Computed values

Mn7CoLa3Ca4O24 in R3 was studied in HSE, where its computed least direct gap equals 2.32 eV, its density equals 5.59 g/cm³ and its energy above competing phases equals 85 meV/atom.

Within r²SCAN, Zr4HgN3 in P63/mmc is found to have a density of 8.63 g/cm³, an energy above competing phases of 13 meV/atom, a cohesive energy of 6.23 eV/atom and a states at Fermi level of 0.39 per eV per atom.